First-principles data

tetragonal ordered CoGa0.75Al0.25 (P4/mmm, No. 123), (110) surface plane, top layer Co4Ga3Al, then Co4Ga3Al / r2SCAN / mean of the two principal surface stresses (tension positive) 3.0 N/m